* AlMe3 adsorbed on fluorinated rutile TiO2(110), with 5.2 terminal F and 5.2 bridging F per nm², molecularly adsorbed at 0.87 per nm²: r2SCAN+rVV10 (remark: the gap nearly closes, so it's sensitive to the cell and method; the surface is metastable, as it has a lower form; at best metastable, as a reacted form is lower in r2SCAN+rVV10) closest nonbonded contact between adsorbate Al and surface F 2.81 angstrom, largest Δd(Al-C) on adsorption 0.012 angstrom
* AlMe2(OiPr) adsorbed on fluorinated α-Al2O3(0001), with 15.3 bridging F per nm², molecularly adsorbed at 0.73 per nm²: r2SCAN+rVV10 closest nonbonded contact between adsorbate Al and surface F 2.76 angstrom